| Compound | Symmetry | System | Method | Remark | Result |
|---|---|---|---|---|---|
| Sc4CSe2S | Cmmm | - | r2SCAN | - | density of electronic states g(E) within roughly 0.4 eV on either side of the Fermi level 0.348 states/eV per atom; modulus of rigidity (Hill average) 67.68 GPa; Hill-averaged Young's modulus 166.1 GPa; E_mix (ref. Sc₄CSe₃ and Sc₄CS₃, both Cmmm) 60.39 meV atom⁻¹; Poisson's ratio ν_H in the Hill approximation 0.227; polycrystalline longitudinal sound velocity 6.591 km/s |
| alpha-WP₂(010) surface | - | 6.3 Å thick layer | optB88-vdW | - | E_vac − E_F 5.12 eV |
| V₅P₃ | P6₃/mcm, #193 | Sb_P defect, 1 out of 12 | r2SCAN+D3(BJ)-ATM+SOC | - | density of electronic states g(E) within roughly 0.4 eV on either side of the Fermi level 0.843 states/eV per atom |
| L12-ordered PtFe₃ | - | Hf_Fe defect, 1 out of 24 | AM05 | doubtful: the cells may differ in a second way, such as a distortion that only some of them made, so their differences needn't come from the stated change | density of electronic states g(E) within roughly 0.4 eV on either side of the Fermi level 1.055 states/eV per atom; spin polarisation in the vicinity of the Fermi level -52.61 %; total magnetic moment per cell 64.31 Bohr magnetons; max. atomic spin moment m_s 2.932 Bohr magnetons |
| Hf10In3Sb3 | P-62m | Ga substituting for In, 1 in 6 | SCAN+rVV10 | - | density of electronic states g(E) within roughly 0.4 eV on either side of the Fermi level 0.586 states/eV per atom |
| Bi₄Y₅S(110) surface | I4/m, #87 | 13.6 Å thick layer | HSEsol | doubtful: it includes the strain energy of another functional's geometry | surface formation energy 0.89 J m⁻² |
| Pb₂Ni₃S₂ | R-3m, #166 | V_S⁰ defect, simulation box of 28 atoms | LDA | - | computed HOMO-LUMO gap 0.000 eV |
| MoP₂ | Cmc2₁, #36 | Ru_Mo defect, 1 out of 12 | r2SCAN | - | density of electronic states g(E) within roughly 0.4 eV on either side of the Fermi level 0.172 states/eV per atom |
| Ru₂B₃ | P6₃/mmc, #194 | Br_B defect (6-fold site), 1 out of 24 | LDA | doubtful: it includes the strain energy of another functional's geometry | ΔE_sub 6.69 eV |
| Ni₂Fe₃(100) surface | Pmna, #53 | 8.0 Å thick layer | HSE06 | doubtful: it includes the strain energy of another functional's geometry | surface formation energy 1.99 J m⁻² |
| CuNi₁₄Cr | P4/mmm, #123 | - | r2SCAN | - | lattice parameter a 4.955 Å; cell length c 6.987 Å |
| Fe3Si | Fm-3m | Na substituting for Fe (next to 4 Fe and 4 Si), 1 in 24 | PBEsol+DMFT | - | largest lasting magnetic moment of any d shell in the paramagnetic regime 2.380 Bohr magnetons; maximum equal-time d-shell moment 2.631 Bohr magnetons |
| Cu2HgGeS2Se2 | Fmm2 | Zn substituting for Hg, 1 in 4 | r2SCAN | - | ΔE_sub -1.15 eV |
| PtKF₆(11-20) surface | R-3m, #166 | 3.8 Å thick layer | r2SCAN+D3(BJ)+SOC | - | E_vac − E_F 8.18 eV |
| SnZrGe₂Si₄O₁₆ | Cm, #8 | - | MS2 | - | harmonic mean of the directional hole effective masses 1.522 m_0 |
| Ti5Nb3C4 | Cm | neutral Nb vacancy (site 2 of 2), 24-atom cell | PBEsol | - | density of electronic states g(E) within roughly 0.4 eV on either side of the Fermi level 0.608 states/eV per atom |